First-principles data

| crystal | method | W_sep [J/m²] | shortest interatomic distance across the interface [Å] | interfacial dipole [eV] |
|---|---|---|---|---|
| CdBr2(0001) [P6_3mc] [4H polytype]/AlP(111)A [F-43m] | r²SCAN+rVV10 | 0.299 | 3.08 | -0.713 |